Computed values

Crystal; Space group; Theory; Average bond length from Ni to its 14 closest atoms [Å]
W2Mo8AlNi; P-1, No. 2; r2SCAN; 2.889
Hf2Co7NiGa6; Fmm2, No. 42; r2SCAN; 2.705